Computed values

We ran r²SCAN with spin–orbit coupling on Bi4In2S9 in P-3c1 (remark: The undoped crystal's own electrons and holes change the coefficient by 10 μV/K or more up to 10¹⁸ per cm³ at 600 K and up to 10¹⁹ at 900 K, and the second set's often at heavier doping and lower temperature too. Those values hang on the gap, and on giving electrons and holes the same relaxation time. r2SCAN usually makes a gap too narrow. HSE06 gives these bands a gap of 0.86 eV) and found that its undoped Seebeck coefficient (c, 300 K) is 585 μV/K, its undoped Seebeck coefficient (c, 600 K) is 365 μV/K and its undoped Seebeck coefficient (c, 900 K) is 295 μV/K. When Ge7Si9 in Pm is calculated with r²SCAN with spin–orbit coupling (remark: The undoped crystal's own electrons and holes change the coefficient by 10 μV/K or more up to 10¹⁸ per cm³ at 600 K and up to 10¹⁹ at 900 K, and the second set's often at heavier doping and lower temperature too. Those values hang on the gap, and on giving electrons and holes the same relaxation time. r2SCAN usually makes a gap too narrow. HSE06 gives these bands a gap of 0.95 eV), the undoped Seebeck coefficient (300 K) is -14 μV/K, the undoped Seebeck coefficient (600 K) is -9 μV/K and the undoped Seebeck coefficient (900 K) is 2 μV/K. We ran r2SCAN meta-GGA on the 193Ir Mössbauer spectrum of MgCo2IrC in P4/mmm and found that its quadrupole splitting (Ir) is -3.43 mm/s, its field gradient Vzz (Ir) is -22.3 ×10²¹ V/m² and its field gradient's asymmetry (Ir) is 0.00. When WGe2 in Pnma is calculated with r²SCAN with spin–orbit coupling (remark: The undoped crystal's own electrons and holes change the coefficient by 10 μV/K or more up to 10²¹ per cm³ at 300 K, up to 10²¹ at 600 K and up to 10²¹ at 900 K, and the second set's often at heavier doping and lower temperature too. Those values hang on the overlap, and on giving electrons and holes the same relaxation time. HSE06 gives these bands no gap), the undoped Seebeck coefficient (300 K) is 7 μV/K and the undoped Seebeck coefficient (900 K) is 5 μV/K. When LaCeH2S2 in P-6m2 is calculated with HSE06 hybrid DFT, the calculated band gap is 2.45 eV. When Gd on Si's site in β-Si3N4 in P63/m is calculated with DD-RSH-CAM (remark: 4f levels left out), the transition level above valence band (0/-1) is 1.37 eV and the transition level below conduction band (0/-1) is 5.55 eV. We ran r²SCAN+rVV10 with independent particles and G0W0's gap on CuInTe2 in I-42d (on the r2SCAN+rVV10 structure) (remark: at long wavelengths) and found that its refractive index is 3.23 and its birefringence is 0.0851. In the lab, it shows a refractive index of 3.05 (300 K, long-wavelength limit). We ran r²SCAN with spin–orbit coupling on alpha-La2S3 (remark: The undoped crystal's own electrons and holes change the coefficient by 10 μV/K or more up to 10¹⁸ per cm³ at 900 K, and the second set's often at heavier doping and lower temperature too. Those values hang on the gap, and on giving electrons and holes the same relaxation time. r2SCAN usually makes a gap too narrow. HSE06 gives these bands a gap of 1.68 eV) and found that its undoped Seebeck coefficient (600 K) is -580 μV/K. We ran r2SCAN meta-GGA on La2CoAg in Amm2 and found that its Neel temperature is 424 K, its mean field temperature is 513 K, its Curie Weiss temperature is 35 K, its magnon bandwidth is 257 meV, its fastest magnon speed is 97 km/s and its slowest magnon speed is 62 km/s. We ran r2SCAN meta-GGA on SmTl in P4/mmm and found that its field gradient Vzz (Tl) is -28.8 ×10²¹ V/m² and its field gradient's asymmetry (Tl) is 0.00. We ran r²SCAN+rVV10 on AgBa4Ga in P4/mmm and found that its field gradient's asymmetry (Ag) is 0.00 and its field gradient's asymmetry (Ga) is 0.00. When Co5Ni4Pt4 in I4/m is calculated with r²SCAN with spin–orbit coupling, the magnetic anisotropy constant is 1.95 MJ/m³, the magnetic anisotropy energy is 0.22 meV per magnetic atom, the magnetic anisotropy field is 4.7 T, the magnetic hardness parameter is 1.50 and the bound on the energy product is 216 kJ/m³.